Calculations on K<sub>3</sub>Ce<sub>3</sub>PuS<sub>8</sub> (R-3m) with r2SCAN+rVV10 yield an average volume per atom of 29 Å³ per atom.
Calculations on Y<sub>2</sub>FeCoSi<sub>4</sub> (Amm2) with r2SCAN yield an average volume per atom of 16 Å³ per atom.
With r2SCAN+rVV10, we obtain for Sn<sub>5</sub>SeS<sub>4</sub> (I4/mmm) an average volume per atom of 25 Å³ per atom.
With r2SCAN, we obtain for PaGe<sub>3</sub> (Pm-3m) an average volume per atom of 19 Å³ per atom.
With r2SCAN, we obtain for LaCu<sub>3</sub>Ge (Cmcm) an average volume per atom of 18 Å³ per atom.
Calculations on Hf<sub>3</sub>ZrSn<sub>2</sub>C<sub>2</sub> (P3m1) with r2SCAN yield an average volume per atom of 18 Å³ per atom.
With r2SCAN, we obtain for YCo<sub>3</sub>GeB (P6/mmm) an average volume per atom of 12 Å³ per atom.
Calculations on Sc<sub>2</sub>HfCuAu<sub>2</sub>Zn<sub>3</sub> (Amm2) with r2SCAN yield an average volume per atom of 17 Å³ per atom.
With r2SCAN+U, we obtain for Sr<sub>2</sub>VMoO<sub>6</sub> (Fmm2) an average volume per atom of 12 Å³ per atom.
With r2SCAN+rVV10, we obtain for Rh<sub>2</sub>SeSBr<sub>2</sub> (Cm) an average volume per atom of 22 Å³ per atom.
Calculations on C<sub>24</sub>H<sub>24</sub>MnN<sub>6</sub>O<sub>10</sub> (P-1) with r2SCAN+rVV10 yield an average volume per atom of 9 Å³ per atom.
With r2SCAN+rVV10, we obtain for Cs<sub>2</sub>HgBr<sub>3</sub>Cl (Immm) an average volume per atom of 37 Å³ per atom.